{"formula": "orthorhombic CoSe2", "sg": "Pnnm", "case": "(010) surface, 11.4 Å film", "xc": "DFT-LDA", "density of states within about 0.2 eV of the Fermi energy [states/eV per atom]": 0.475}